gaseous RhCl(PF3)2, name: chlorobis(trifluorophosphine)rhodium
functional: ωB97M-V//ωB97X-D3(BJ)
change in cation energy upon geometry optimization from the neutral structure: -0.47 eV
anion relaxation energy (E_relaxed − E_neutral geometry): -0.75 eV

gaseous Mo(NtBu)2, name: bis(tert-butylimido)molybdenum
functional: ωB97M-V//ωB97X-D3(BJ)
remark: a ground state's spin is unsure
change in cation energy upon geometry optimization from the neutral structure: -0.19 eV
anion relaxation energy (E_relaxed − E_neutral geometry): -0.30 eV

gaseous Ga(O2CH), name: (formato)gallium
functional: ωB97M-V//ωB97X-D3(BJ)
change in cation energy upon geometry optimization from the neutral structure: -0.25 eV

gaseous SnPhCl3, name: trichloro(phenyl)tin
functional: ωB97M-V//ωB97X-D3(BJ)
change in cation energy upon geometry optimization from the neutral structure: -0.26 eV
anion relaxation energy (E_relaxed − E_neutral geometry): -1.55 eV

gaseous AlH2(PH3), name: dihydrido(phosphine)aluminium
functional: ωB97M-V//ωB97X-D3(BJ)
change in cation energy upon geometry optimization from the neutral structure: -0.77 eV
anion relaxation energy (E_relaxed − E_neutral geometry): -0.36 eV

gaseous Mo(vinyl)F5, name: pentafluoro(vinyl)molybdenum
functional: ωB97M-V//ωB97X-D3(BJ)
E(cation//rearranged cation) − E(cation//neutral): -2.98 eV
anion relaxation energy (E_relaxed − E_neutral geometry): -0.53 eV

gaseous RhCl, name: rhodium monochloride
functional: ωB97M-V//ωB97X-D3(BJ)
change in cation energy upon geometry optimization from the neutral structure: -0.19 eV

gaseous RuOCl4, name: tetrachlorooxoruthenium
functional: ωB97M-V//ωB97X-D3(BJ)
E(cation//rearranged cation) − E(cation//neutral): -0.76 eV
anion relaxation energy (E_relaxed − E_neutral geometry): -0.70 eV

gaseous Ga(NEt2), name: (diethylamido)gallium
functional: ωB97M-V//ωB97X-D3(BJ)
change in cation energy upon geometry optimization from the neutral structure: -0.48 eV

gaseous InH2Et, name: ethyldihydridoindium
functional: ωB97M-V//ωB97X-D3(BJ)
change in cation energy upon geometry optimization from the neutral structure: -1.04 eV
anion relaxation energy (E_relaxed − E_neutral geometry): -0.30 eV

gaseous FNO, name: nitrosyl fluoride
functional: ωB97M-V//ωB97X-D3(BJ)
adiabatic minus vertical energy of the cation (relaxed cation is a loose complex of fragments): -1.13 eV
change in the anion's energy on relaxing from the neutral's geometry (the anion is much stretched): -0.86 eV

gaseous Ta(SH)5, name: pentakis(sulfanyl)tantalum
functional: ωB97M-V//ωB97X-D3(BJ)
change in cation energy upon geometry optimization from the neutral structure: -0.97 eV
anion relaxation energy (E_relaxed − E_neutral geometry): -0.42 eV